{"formula": "[Mg(C3H2O4)(H2O)4](aq)", "case": "octahedral, singlet, ligand bound by 2 carboxyl O; ligand, in any protonation state: malonate", "xc": "B3LYP-D4/C-PCM with 12 explicit outer waters", "average Mg–O bond distance for coordinated carboxy groups [angstrom]": 2.040, "⟨r(Mg–OH2)⟩ [angstrom]": 2.125, "number of H-bonds donated to outer-shell waters": 8, "no. of H-bonds accepted from outer H₂O": 7}